{"compound": "cubic Cu", "space_group": "Fm-3m, cubic", "system": "pair of substitutional Ti and P atoms on the Cu sublattice, supercell, N_sites = 108", "method": "r2SCAN meta-GGA", "Ti–P distance in the lowest-energy configuration found [Å]": 2.52}